free-standing (111) slab of polar orthorhombic (Pca21) HfO2 with 6 cation layers, polar axis c, with 1 × (OH⁻ added on the positive face and H⁺ added on the negative face), doped with 2 N for O and 1 O vacancy per 45 Å² cell, dopants in the middle layers / r2SCAN+rVV10 (remark: not checked against measurements; the doped film is only metastable) / mean number of cations bound to N: 4 / mean bond length of N: 2.135 Å / mean Bader charge of N: -1.71 e / shortest distance from O vacancy to N: 4.13 Å / shortest distance from N to N: 4.34 Å / mean change in the bond vectors far from the dopants: 0.05 Å